We ran DFT (r2SCAN) on V₂₄GaBi₇O₇₂ in C2 and found that its magnetization M is 0.0 μ_B/atom. When ScKSe₂ in R-3m is calculated with DFT (r2SCAN), the magnetization M is 0.0 μ_B/atom.